According to r²SCAN, Hf migration by the vacancy mechanism in zinc-blende GaAs (F-43m) (path: the lowest for long-range travel, on Ga's site, paired with a vacancy of Ga, charge -2) has an activation energy for migration of 1.93 eV.
According to r²SCAN, a Zn atom (bonded to 4 O at 1.92 to 2.11 Å) in indium zinc oxide (amorphous, 1 In per 2 Zn) (undefected host, quenched structure no. 3) (remark: such values missed their lab check; a learned potential made the glass) has a C_Q(⁶⁷Zn) of -23.7 MHz and an electric field gradient asymmetry parameter of 0.29.
At the r2SCAN-D4//rev-vdW-DF2 level, solid Ba(C11H21N2)2 (C11H21N2 has SMILES CC(=CC(C)=NC(C)C)[N-]C(C)C) (hypothetical molecular crystal isostructural with its strontium counterpart, space group C2/c, 2 formula units per primitive cell) (remark: the same calculation in rev-vdW-DF2 missed its lab check on differences between like compounds) shows an enthalpy of sublimation at 298 K of 130.0 kJ/mol.
According to DD-PBE0 on HSE06 geometries, a Cu_i-Zr_Si pair in alpha-quartz SiO2 (P3_221, trigonal) (charge 0, spin 1/2, about C1 symmetry, nucleus: Zr with 4 O at 1.93 to 2.00 Å and 1 Cu at 2.61 Å, part of the defect, 2.61 Å from the atom with the most spin) (remark: hardly checked against measurements for such a metal; this charge is never the stable one; the isotropic part lacks core polarization) has a b(⁹¹Zr) (axial hf coupling, A∥ = a + 2b) of -11.9 MHz.
According to PBEsol (partly with r2SCAN force constants) + T-matrix and Boltzmann transport, a Si_Zn center in zinc-blende ZnSe (F-43m, cubic) (q = +2, defect density 1×10²⁰ cm⁻³, without phonon-carrier scattering) (remark: the same calculation in r2SCAN missed its lab check on dopants that give free carriers; the defect's scattering is probably a little low) has a decrease in the lattice contribution to the thermal conductivity at 300 K of 21 % and a thermal resistivity increment ΔW (300 K) of 15 m K/kW.
At the HSE level, Ca on Ba's site in tetragonal BaTiO3 (P4mm) (remark: the perfect host is probably unstable at 0 K; the carriers may be the host's own; a charge may not be stable) shows a most positive stable charge state of 2 e.
At the r2SCAN molecular dynamics level, the recoil ejection of CuF from the surface of F-modified Cu(111) (6.1 F nm⁻² added to the bare surface) (kick along the outward normal to the group CuF as a whole with ligands that it shared with its neighbours, which has 9 Cu-Cu and 2 F-Cu bonds to the surface and whose Cu lies 1.44 Å below the highest atom, 0.66 nm² cell at 0 K) (remark: this method missed its lab check on differences between elements' cohesive energies; may be off, as the trajectory didn't conserve energy well; the threshold for a recoil of one of its atoms alone could be quite different) shows a threshold recoil energy E_th of 5.29 eV and a threshold recoil energy normalized to the frozen-atom removal energy of 1.06.
At the r2SCAN+rVV10 level, the reaction HfCl2* + F* + HCl(g) → HfCl3* + HF(g) at a top Hf atom (originally bonded to 6 F) on HfF4(-111) surface (lateral cell area of 1.78 nm²) (remark: not checked against measurements; a state may be metastable) shows a ligand-uptake reaction energy of 0.53 eV.
According to r²SCAN, a Ga atom (bonded to 5 O; to 4 O without the defect; 2.45 Å from the defect) at interstitial H (charge -1; as a hydroxyl; nearest metals Ga at 2.4 Å, Ga at 2.5 Å, Ga at 2.5 Å, Ga at 2.7 Å and Ga at 2.9 Å) in gallium zinc oxide (amorphous, 5 Ga per 1 Zn) (remark: not checked against measurements; a learned potential made the glass; metals trap two of the electrons; includes a lasting rearrangement of the glass; without the cell's charged background, about 0.2 eV higher per unit of positive charge; with the core hole its sign may differ) has a ΔE_B(Ga 1s, initial state) with respect to the pristine-film Ga average of -0.27 eV and a Ga 1s binding energy shift in the initial-state approximation, relative to the same atom without the defect of -0.40 eV.
At the r²SCAN level, an O atom (neighbours Zn at 1.85 Å (which has 3 O), Ga at 1.87 Å (4 O), Ga at 1.91 Å (4 O); 1.99 Å from the defect) at an O vacancy (charge +2; the missing O was bonded to 1 Ga and 2 Zn; nearest metals Zn at 1.8 Å, Ga at 1.9 Å, Zn at 2.2 Å, Ga at 3.1 Å and Zn at 3.4 Å) in gallium zinc oxide (amorphous, 1 Ga per 2 Zn) (remark: not checked against measurements; a learned potential made the glass; includes a lasting rearrangement of the glass; without the cell's charged background, about 0.2 eV higher per unit of positive charge; with the core hole its sign may differ) shows a ΔE_B(O 1s, initial state) with respect to the pristine-film O average of 0.49 eV and an O 1s binding energy shift in the initial-state approximation, relative to the same atom without the defect of 1.06 eV.
According to r²SCAN, a H_i-Nb_W pair in tungstenite (WS2) (P6_3/mmc, hexagonal) (2H polytype, at the measured lattice, charge 0, atom: W with 1 H at 1.84 Å and 6 S at 2.39 to 2.44 Å, 1.8 Å from the defect) has a ground-state q_Bader(W) of 1.44 e and a Δq_Bader(W) relative to the pristine bulk of 0.08 e.
According to r2SCAN on HSE06 geometries, an O_C-Be_C pair in diamond (C) (charge +1, spin 1/2, about Cs symmetry, nucleus: O with 3 C at 1.59 to 1.61 Å and 1 Be at 1.64 Å, part of the defect, 2.73 Å from the atom with the most spin) (remark: in a test radical the isotropic part was over 25% off the all-electron value) has an isotropic ¹⁷O HFCC of 1.45 MHz and an anisotropic part b of the ¹⁷O hyperfine interaction (A∥ = a_iso + 2b) of -1.35 MHz.